Calculated properties

PET-OMat-S (machine-learned potential) run on TlSiP (R3m) finished: elastic stiffness c44 = 27.27 GPa, Poisson's ratio (Hill) = 0.272, longitudinal wave velocity of the polycrystalline aggregate = 4.041 km/s, v_t (polycrystal) = 2.262 km/s, Debye temperature from elastic wave velocities = 254.9 K
DFT (PBEsol) run on Sc2PdGa2 (P4/mbm) finished: elastic stiffness c33 = 145.3 GPa, elastic stiffness c44 = 76.34 GPa, Poisson's ratio (Hill) = 0.295
r2SCAN meta-GGA run on Bi2SO6 (Cmce) finished: theoretical band-gap energy = 1.45 eV
optB88-vdW run on NbPdTe4 (Cm) finished: average DOS within approximately ±0.2 eV of the Fermi level = 0.589 states/eV per atom
PBEsol+DMFT run on RhCu4Ag4 (I4/mmm) finished: theoretical band-gap energy = 0.00 eV
rev-vdW-DF2 run on VPt2Se3Te3 (Cm) finished: lattice parameter a = 19.91 Å, unit-cell edge length b = 3.825 Å, lattice constant c = 5.540 Å, mass density = 8.348 g/cc, mean distance to the closest neighbouring atom = 2.582 Å, conventional-cell β = 90.00 deg
r2SCAN meta-GGA run on Mg2GeO4 (Imma) finished: theoretical min. direct gap = 3.700 eV; vs experiment: Mg2GeO4 (spinel, Fd-3m): optical gap 5.1 eV (film, spectroscopic ellipsometry)
DFT-LDA run on PbLiSeF (P4/nmm) finished: Debye temperature from elastic wave velocities = 250.6 K